Calculated properties

We ran PBEsol on Ga₂Al₂GeO₈ (C2/m, monoclinic) ([010] axis strained uniaxially by -0.5%) and found that its lattice constant a is 11.96 Å, its lattice constant b is 2.940 Å, its lattice constant c is 9.307 Å, its density is 4.883 g/cm³, its mean distance to the nearest neighbour is 1.846 Å and its shortest distance from Ge to its first shell of neighbours is 1.847 Å. We ran r2SCAN on Ga5AlN6 (R3) (-0.8% biaxial strain in the (0001) plane) and found that its lattice constant a is 5.453 Å, its lattice constant c is 15.54 Å, its density is 5.720 g/cm³, its mean distance to the nearest neighbour is 1.915 Å, its shortest distance from Al to its first shell of neighbours is 1.881 Å and its longest distance from Al to its first shell of neighbours is 1.898 Å.